transition-state theory on optB88-vdW//r2SCAN+rVV10 run on amorphous InGaZnO₄ surface bearing 6.9 OH groups per nm², reaction O-H* + Hf(NMe2)4 → O-Hf(NMe2)3* + HNMe2 (Hf(NMe2)4 = tetrakis(dimethylamido)hafnium) at a full inhibitor layer of aniline (bound by aniline + OH* → C6H6N* + H2O; 4.3 per nm²), 1.16 nm² cell, gas at 10 Pa (remark: not checked against measurements; a higher saddle may lie on the way; may be too low, as electrons probably enter the slab's coarsely sampled conduction band; one patch of a glass that a learned potential made; the slab has a lower form; with estimated vibrations) finished: log₁₀ of the net reaction rate per surface site (s⁻¹) at 150 °C, side reactions ignored = -37.2, log₁₀ of the net reaction rate per surface site (s⁻¹) at 250 °C, side reactions ignored = -31.2, log₁₀ of the net reaction rate per surface site (s⁻¹) at 350 °C, side reactions ignored = -27.1
r2SCAN on r2SCAN+rVV10 geometries run on a-SiO₂, reaction Si-O + HCl → Si-Cl + H-O of one molecule with one Si-O bond, at one 1.63 Å bond picked for a low transition state, with the attacked Si bonded to 4 O, and the leaving O to 2 Si at an angle of 122° to the bond (remark: the same calculation in r2SCAN+rVV10 missed its lab check on reaction energies; a learned potential made the glass) finished: E(product) − E(empty glass) − E(free molecule) = 0.63 eV